First-principles data

r2SCAN gives In5Ga3P4As4 [R3m, rhombohedral] a formation enthalpy of -0.38 eV atom⁻¹.
PBEsol gives Cu4Ga [I4/m, tetragonal] a DOS near EF (about ±0.2 eV) of 0.302 states/eV per atom.
PBEsol gives IrPt3Cu2Al3 [Pmm2] a DOS near EF (about ±0.2 eV) of 0.443 states/eV per atom.
MACE-MPA-0 (machine-learned potential) predicts that Zn2GaMg [Pmma, orthorhombic] has an atomic volume of 17.2 Å³/atom.
PBEsol predicts that Y3Cr5O12 [Ia-3d] has an atomic volume of 11.5 Å³/atom.
r2SCAN predicts that AgAu4PdSn2 [Pm] (Pm order with 67% unlike pairs) has a DOS near EF (about ±0.4 eV) of 0.315 states/eV per atom and an energy relative to the Pmm2 ordering of -1.154 meV atom⁻¹.
SOGGA gives Mg2ScWO6 [R3, rhombohedral] (R3 ordered phase, 100% dissimilar pairs) a DOS near EF (about ±0.4 eV) of 0.543 states/eV per atom.
PBEsol predicts that Al5P2As2Sb [C2, monoclinic] has a directional harmonic mean hole mass ⟨1/mh*⟩⁻¹ of 0.335 m_0, a VRH shear modulus G of 39.10 GPa, a Young's modulus E in the Hill approximation of 99.54 GPa, a νH of 0.273 and a Vickers hardness (empirical model) of 5.904 GPa.